compound & symmetry & system & theory & remark & work function Φ [eV] \\
\hline
NbAu$_{4}$Ag & P4/mmm & (110)-oriented surface, film 6.1 angstroms in thickness & r2SCAN+SOC & - & 4.64 \\
TiTaSi & P4/nmm & (101)-oriented surface, film 9.6 angstroms in thickness & r2SCAN+SOC & - & 3.35 \\
MgFeRhPt & F-43m & (110) surface, 8.6 Å film & HSE06 & - & 4.38 \\
Fe7Co & Fmmm & (110) surface, 5.9 Å film & PBEsol & doubtful & 5.30 \\
TaAu & - & (101)-oriented film, t$_{film}$ ≈ 8 Å, surface ∥ parent {221}_cubic, outermost Au → Hg & PBEsol & - & 4.39 \\
Ti$_{5}$Sb$_{3}$ & - & (101)-oriented film, thickness ~7 Å, Zr replacing the outermost Ti atoms & HSE06 & - & 3.68 \\
ordered PtS$_{0.5}$Se$_{1.5}$ & - & indium at the platinum position (next to 6 Se) in a sheet, 1-in-12 replacement & HSE06 & doubtful & 6.34 \\
YNiZnSi$_{2}$ & I$\bar{4}$m2 & (100)-oriented surface, film 5.9 angstroms in thickness & LDA & - & 4.25 \\